Calculated properties

We ran B3LYP-D4/C-PCM with 12 explicit outer waters on aqueous [Hg(C2H3O2)(OH)(H2O)2] (seesaw, singlet, ligand bound by 1 carboxyl O; ligand, in any protonation state: acetate) and found that its average Hg–O(carboxyl) bond length is 2.072 Å, its Hg–O(H) bond length (avg.) is 2.021 Å, its average mercury–water bond length is 2.729 Å, its number of solute–H···OH₂ hydrogen bonds to the outer waters is 5 and its nHB accepted from outer-shell waters is 5. When an O atom (neighbours Ga at 1.81 Å (which has 4 O), Zn at 1.89 Å (4 O), In at 2.17 Å (5 O)) in amorphous indium gallium zinc oxide with an atomic ratio of In:Ga:Zn = 1:3:2 (defect-free, melt-quenched sample 7, broadened by 1 eV, energy scale aligned to the experimental peak of ZnO) is calculated with r2SCAN with a full core hole (remark: such values missed their lab check; a learned potential made the glass), the O K-edge XANES onset energy at σ = 0.25 Mb is 531.79 eV, the O K-edge XAS intensity-weighted average energy (IWAE, 528–548 eV) is 538.45 eV, the energy of the 1st of 2 peaks in the oxygen K-edge X-ray absorption spectrum is 533.3 eV and the O K-edge absorption peak energy (2nd of 2 peaks) is 537.4 eV.